DFT results

elementary reaction Rh(acac)3(ads) → Rh(CH₃C(O)CHC(CH₂)O)(acac)2(ads) + H(ads) on the Rh(211) surface, acac: acetylacetonate
functional: rev-vdW-DF2
remark: this method missed its lab check
activation energy from the adsorbed reactant: 0.41 eV
TS energy vs. gas-phase reactant: -2.41 eV

reaction Mo(CH2CCH2)Cp(CO)2* → MoCp(CO)2* + CH2CCH2* on Mo(321)
functional: RPBE//rev-vdW-DF2
remark: the barrier may be too low, as DFT didn't follow the whole path
activation energy from the adsorbed reactant: 1.02 eV